First-principles data

With DFT-PBEsol, we obtain for a slab model of the (001) surface of intermetallic TiCo (around 8 angstroms thick, outermost cobalt swapped out for aluminum) a ⟨dNN⟩ of 2.435 Å, a geometric thickness (center to center of the outermost atoms) of 7.418 Å and a distance from a substituent to the closest unsubstituted atom of the slab of 2.644 Å. With DFT-r2SCAN, we obtain for a (010)-oriented surface of calcium yttrium oxide (CaYO₄) [Cm, #8] (film thickness 5.6 Å) a ⟨dNN⟩ of 1.899 Å, a geometric slab thickness excluding atomic radii of 5.511 Å and a closest atom–atom distance of 1.328 Å. Calculations on a (001)-oriented surface of ferberite (FeWO₄) (film thickness 7.4 Å) with DFT-r2SCAN yield a ⟨dNN⟩ of 1.826 Å, a geometric slab thickness excluding atomic radii of 7.591 Å and a closest atom–atom distance of 1.715 Å. Calculations on a (010)-oriented surface of intermetallic ScZrZn₃ [Cmcm, #63] (film thickness 12.7 Å) with DFT-r2SCAN yield a ⟨dNN⟩ of 2.631 Å, a geometric slab thickness excluding atomic radii of 10.59 Å and a closest atom–atom distance of 2.444 Å. With DFT-r2SCAN, we obtain for a (0001)-oriented surface of lithium zinc silicide (Li₂ZnSi) [P6₃/mmc, #194] (film thickness 12.2 Å) a ⟨dNN⟩ of 2.557 Å, a geometric slab thickness excluding atomic radii of 10.80 Å and a closest atom–atom distance of 2.417 Å. Calculations on the (001) surface of AuHf [P4/nmm] (12.5 Å film) with DFT-r2SCAN yield a ⟨dNN⟩ of 2.808 Å, a geometric slab thickness excluding atomic radii of 10.54 Å and a closest atom–atom distance of 2.755 Å. With DFT-r2SCAN, we obtain for a (001)-oriented surface of intermetallic BaPtAl₂ [Cmcm, #63] (film thickness 3.7 Å) a ⟨dNN⟩ of 2.718 Å, a geometric slab thickness excluding atomic radii of 2.479 Å and a closest atom–atom distance of 2.479 Å. Calculations on a (112̄0)-oriented surface of PbSn₂Se₂Te [P3m1, #156] (film thickness 6.5 Å) with DFT-HSE06 yield a ⟨dNN⟩ of 2.746 Å, a geometric slab thickness excluding atomic radii of 4.497 Å and a closest atom–atom distance of 2.523 Å.